1. PbSnO<sub>3</sub>–LaScO<sub>3</sub> heterointerface on a (001) PbSnO<sub>3</sub> substrate: a dielectric-dependent hybrid with spin–orbit coupling (remark: this method failed a lab check: barrier for electrons) electron barrier from the first layer into the second 2.476 eV
2. In<sub>x</sub>Al<sub>1−x</sub>As (x = 0.0625)–Al<sub>x</sub>Ga<sub>1−x</sub>As (x = 0.1875) heterointerface on a (001) AlP<sub>0.8125</sub>Sb<sub>0.1875</sub> substrate: HSE06 with spin–orbit coupling electron barrier from the first layer into the second 0.158 eV, hole barrier from the first layer into the second -0.405 eV, calculated first layer's gap 1.836 eV, calculated second layer's gap 1.589 eV